DFT results

1. bare TiN(100), reaction ZnEt2 → C4H9Zn* + H* (by C-H scission, with the H going to the surface's N; ZnEt2 = diethylzinc), 1.16 nm² cell, gas at 10 Pa: transition-state theory on r²SCAN+rVV10 (remark: this method missed its lab check on sticking probabilities; with estimated vibrations) log10 of the pre-exponential factor for the reaction from the adsorbed state in s⁻¹ at 250 °C 13.6, log k (base 10, k in s⁻¹) for the surface reaction from the adsorbed state at 250 °C 0.1
2. reactant-side complex (gas-phase protolysis, SiH3N(CH3)2 + HCOOH → SiH3OCHO + HN(CH3)2), singlet: PBE0-D3(BJ)//ωB97X-D3(BJ) (remark: not checked against measurements) enthalpy change from the free reactants at 298 K -42.4 kJ mol⁻¹